Computed values

[r²SCAN + T-matrix and Boltzmann transport] zinc-blende GeSi (F-43m), Au on Si's site, ordered model, charge -1, no free-carrier scattering, 1e20 defects/cm³ (remark: this method missed its lab check on dopants that give free carriers; rough, as its electronic state depends on the k-points; the real, disordered material conducts heat much less well; sensitive to a small gap between the defect's levels): average inverse phonon lifetime due to defects at 0.5 THz = 0.20 ns⁻¹, average inverse phonon lifetime due to defects at 1 THz = 6.1 ns⁻¹, average inverse phonon lifetime due to defects at 1.5 THz = 360 ns⁻¹, average inverse phonon lifetime due to defects at 2 THz = 200 ns⁻¹, average inverse phonon lifetime due to defects at 3 THz = 110 ns⁻¹, average inverse phonon lifetime due to defects at 4 THz = 92 ns⁻¹
[HSE06 (partly with r²SCAN force constants) + T-matrix and Boltzmann transport] zinc-blende indium phosphide, P vacancy, defect charge +1, concentration 1e20 cm⁻³, carrier-phonon scattering not included (remark: the same calculation in r2SCAN missed its lab check on dopants that give free carriers; the defect's scattering is probably a little low; a lower structure may have been missed; this charge state may not be the stable one): average inverse phonon lifetime due to defects at 0.5 THz = 0.38 ns⁻¹, average inverse phonon lifetime due to defects at 1 THz = 65 ns⁻¹, average inverse phonon lifetime due to defects at 1.5 THz = 53 ns⁻¹, average inverse phonon lifetime due to defects at 2 THz = 53 ns⁻¹, average inverse phonon lifetime due to defects at 3 THz = 77 ns⁻¹
[PBEsol (partly with r²SCAN force constants) + T-matrix and Boltzmann transport] wurtzite ZnO (P63mc), Er on Zn's site, charge +1, no free-carrier scattering, 1e20 defects/cm³ (remark: the same calculation in r2SCAN missed its lab check on dopants that give free carriers; the defect's scattering is probably a little low; the longest shear waves are probably too slow): average inverse phonon lifetime due to defects at 0.5 THz = 0.51 ns⁻¹, average inverse phonon lifetime due to defects at 1 THz = 15 ns⁻¹
[HSE06 (partly with r²SCAN force constants) + T-matrix and Boltzmann transport] corundum (alumina), point defect Ge(Al), defect charge -1, concentration 1e20 cm⁻³, carrier-phonon scattering not included (remark: the same calculation in r2SCAN missed its lab check on dopants that give free carriers; the defect's scattering is probably a little low): average inverse phonon lifetime due to defects at 2 THz = 1.1 ns⁻¹, average inverse phonon lifetime due to defects at 3 THz = 10 ns⁻¹, average inverse phonon lifetime due to defects at 4 THz = 200 ns⁻¹, average inverse phonon lifetime due to defects at 6 THz = 130 ns⁻¹, average inverse phonon lifetime due to defects at 8 THz = 150 ns⁻¹, average inverse phonon lifetime due to defects at 12 THz = 190 ns⁻¹
[PBEsol (partly with r²SCAN force constants) + T-matrix and Boltzmann transport] β-gallium oxide, point defect As(O), three-coordinate oxygen site (two Ga_tet neighbors), defect charge +1, electron–phonon scattering not included, 1 × 10²⁰ defects per cm³ (remark: the same calculation in r2SCAN missed its lab check on dopants that give free carriers; the defect's scattering is probably a little low; the longest shear waves are probably too slow): average inverse phonon lifetime due to defects at 1 THz = 0.69 ns⁻¹
[PBEsol (partly with r²SCAN force constants) + T-matrix and Boltzmann transport] cubic BAs (F-43m), Sn on B's site, charge +1, no free-carrier scattering, 1e20 defects/cm³ (remark: the same calculation in r2SCAN missed its lab check on dopants that give free carriers; from a small supercell, whose images affect the defect strongly): average inverse phonon lifetime due to defects at 1.5 THz = 1.1 ns⁻¹, average inverse phonon lifetime due to defects at 2 THz = 7.1 ns⁻¹, average inverse phonon lifetime due to defects at 3 THz = 250 ns⁻¹, average inverse phonon lifetime due to defects at 4 THz = 65 ns⁻¹, average inverse phonon lifetime due to defects at 6 THz = 54 ns⁻¹, average inverse phonon lifetime due to defects at 8 THz = 38 ns⁻¹
[r²SCAN + T-matrix and Boltzmann transport] indium gallium zinc oxide (ZnInGaO4) (R3m), point defect Fe(i), modeled as ordered, net defect charge +3 e, 2S = 5, defects at 1 × 10²⁶ m⁻³, scattering by free carriers omitted (remark: this method missed its lab check on dopants that give free carriers; the defect's scattering is probably a little low; leaves out scattering by the defect's spin or reorientation; the real, disordered material conducts heat much less well): average inverse phonon lifetime due to defects at 0.5 THz = 0.059 ns⁻¹, average inverse phonon lifetime due to defects at 1 THz = 1.0 ns⁻¹, average inverse phonon lifetime due to defects at 1.5 THz = 7.8 ns⁻¹, average inverse phonon lifetime due to defects at 2 THz = 110 ns⁻¹, average inverse phonon lifetime due to defects at 3 THz = 130 ns⁻¹, average inverse phonon lifetime due to defects at 4 THz = 160 ns⁻¹
[PBEsol (partly with r²SCAN force constants) + T-matrix and Boltzmann transport] zinc-blende aluminum phosphide (F-43m), point defect B(P), defect charge -2, concentration 1e20 cm⁻³, carrier-phonon scattering not included (remark: the same calculation in r2SCAN missed its lab check on dopants that give free carriers; the defect's scattering is probably a little low): average inverse phonon lifetime due to defects at 1 THz = 0.040 ns⁻¹, average inverse phonon lifetime due to defects at 1.5 THz = 0.23 ns⁻¹, average inverse phonon lifetime due to defects at 2 THz = 0.71 ns⁻¹, average inverse phonon lifetime due to defects at 3 THz = 4.9 ns⁻¹, average inverse phonon lifetime due to defects at 4 THz = 32 ns⁻¹, average inverse phonon lifetime due to defects at 6 THz = 72 ns⁻¹
[HSE06 (partly with r²SCAN force constants) + T-matrix and Boltzmann transport] bixbyite indium oxide, point defect Ni(In), In site with S6 symmetry, charge state +1, free-carrier scattering neglected, defect concentration 1 × 10²⁰ cm⁻³ (remark: the same calculation in r2SCAN missed its lab check on dopants that give free carriers; the defect's scattering is probably a little low; the change in the bonds probably reaches beyond the atoms calculated): average inverse phonon lifetime due to defects at 0.5 THz = 0.021 ns⁻¹, average inverse phonon lifetime due to defects at 1 THz = 0.28 ns⁻¹, average inverse phonon lifetime due to defects at 1.5 THz = 1.2 ns⁻¹, average inverse phonon lifetime due to defects at 2 THz = 3.7 ns⁻¹, average inverse phonon lifetime due to defects at 3 THz = 28 ns⁻¹, average inverse phonon lifetime due to defects at 4 THz = 48 ns⁻¹
[r²SCAN + T-matrix and Boltzmann transport] C (Fd-3m), interstitial Co, charge -1, no free-carrier scattering, 1e20 defects/cm³ (remark: this method missed its lab check on dopants that give free carriers): average inverse phonon lifetime due to defects at 4 THz = 8.6 ns⁻¹, average inverse phonon lifetime due to defects at 6 THz = 800 ns⁻¹, average inverse phonon lifetime due to defects at 8 THz = 180 ns⁻¹, average inverse phonon lifetime due to defects at 12 THz = 120 ns⁻¹, average inverse phonon lifetime due to defects at 16 THz = 210 ns⁻¹, average inverse phonon lifetime due to defects at 24 THz = 190 ns⁻¹
[PBEsol (partly with r²SCAN force constants) + T-matrix and Boltzmann transport] diamond cubic Si (Fd-3m), interstitial Cr, charge +1, 5 unpaired electrons, no free-carrier scattering, 1e20 defects/cm³ (remark: the same calculation in r2SCAN missed its lab check on dopants that give free carriers; leaves out scattering by the defect's spin or reorientation): average inverse phonon lifetime due to defects at 1 THz = 0.14 ns⁻¹, average inverse phonon lifetime due to defects at 1.5 THz = 0.96 ns⁻¹, average inverse phonon lifetime due to defects at 2 THz = 4.8 ns⁻¹, average inverse phonon lifetime due to defects at 3 THz = 100 ns⁻¹, average inverse phonon lifetime due to defects at 4 THz = 83 ns⁻¹, average inverse phonon lifetime due to defects at 6 THz = 150 ns⁻¹
[HSE06 (partly with r²SCAN force constants) + T-matrix and Boltzmann transport] 3C-silicon carbide, point defect Ta(C), 1×10²⁰ cm⁻³ defects in the +1 charge state, Ta displaced from the lattice site on relaxation, without phonon–carrier scattering (remark: the same calculation in r2SCAN missed its lab check on dopants that give free carriers; the defect's scattering is probably a little low; from a small supercell, whose images affect the defect strongly): average inverse phonon lifetime due to defects at 2 THz = 5.2 ns⁻¹, average inverse phonon lifetime due to defects at 3 THz = 120 ns⁻¹, average inverse phonon lifetime due to defects at 4 THz = 700 ns⁻¹, average inverse phonon lifetime due to defects at 6 THz = 110 ns⁻¹, average inverse phonon lifetime due to defects at 8 THz = 230 ns⁻¹, average inverse phonon lifetime due to defects at 12 THz = 160 ns⁻¹